Simulation summary

At the DFT (PBEsol) level, Sr2ZnSbP in Ima2 shows a ΔH_mix relative to Sr2ZnSb2 (Ibam) and Sr2ZnP2 (Ibam) of 37.25 meV atom⁻¹.